Computed values

* MgO (Fm-3m), vacancy of Mg next to a vacancy of O, charge 0, atom: Mg with 5 O at 1.96 to 2.06 Å, 2.3 Å from the defect: DFT-r2SCAN ground-state q_Bader(Mg) 1.65 e, defect-induced change in the Bader charge on magnesium -0.02 e